Simulation summary

Q: What does DD-PBE0 on HSE06 geometries give for a Nb dopant on a Ga site in GaP (charge +1, spin 1/2, about D2d symmetry)?
A: The total spin-up minus spin-down population of the Ga atoms is 0.13 electrons, the total spin-up minus spin-down population of the Nb atoms is 0.78 electrons and the total spin-up minus spin-down population of the P atoms is 0.09 electrons.